DFT results

Compound  Space group  System  Theory  Remark  Energy of substitution [eV]
Ga₄YbMg  P6̄m2, #187  Sr at the Yb position, 1 in every 6 substituted  HSE  doubtful: it includes the strain energy of another functional's geometry  0.3
Bi₄Si₃O₁₂  I4̄3d, #220  B at the Si position, 1 in every 6 substituted  HSE  -  4.7
AlGa₂InIrCa  Pmma, #51  Sr at the Ca position, 1 in every 4 substituted  GGA-PBEsol  -  0.2
Pt3Al  P4/mbm  Zr substituting for Al, 1 in 8  r2SCAN+SOC  doubtful: it includes the strain energy of another functional's geometry  -1.2
In₆Cu₆La  C2/m, #12  Au at the Cu position (site 1 of 2), 1 in every 12 substituted  HSE  doubtful: it includes the strain energy of another functional's geometry  -0.5
In₃AgAs₂Te₂  P4̄m2, #115  Tl at the In position (next to 2 As and 2 Te), 1 in every 12 substituted  r²SCAN  -  0.9
Ca4IrO6  R-3c  In substituting for Ca (8-fold site), 1 in 16  r2SCAN+D3(BJ)-ATM  doubtful: it includes the strain energy of another functional's geometry  3.8
ZnCd₂SSe₂  P3m1, #156  Hg at the Zn position, 1 in every 4 substituted  HSE  doubtful: it includes the strain energy of another functional's geometry  1.1
Nb14ZnSn  P4/mmm  Zr substituting for Nb (site 1 of 5), 1 in 28  GGA-PBEsol  -  0.6
CaGe2O5  P-1  Mo substituting for Ge (site 2 of 3), 1 in 12  HSE  -  -0.4
Sc2FePt  Fm-3m  Ni substituting for Fe, 1 in 8  BLYP  doubtful: it includes the strain energy of another functional's geometry  -0.9
In₂PdRh  P4/mmm, #123  Sn at the In position, 1 in every 16 substituted  optB88-vdW  doubtful: it includes the strain energy of another functional's geometry  0.3
delta-Ni₂Al₃  P3̄m1, #164  Mo at the Ni position, 1 in every 12 substituted  HSE  -  3.4
OsTl₂NiO₆  Fm3̄m, #225  In at the Ni position, 1 in every 4 substituted  GGA-PBEsol  not the ground state; doubtful  -2.2
Cd2HgSSe2  P3m1  As substituting for Se (next to 1 Cd and 3 Hg), 1 in 8  HSE  doubtful: it includes the strain energy of another functional's geometry  1.7
C40 CrSi₂  -  Ca at the Cr position, 1 in every 9 substituted  MS-B86bl  doubtful: it includes the strain energy of another functional's geometry  4.9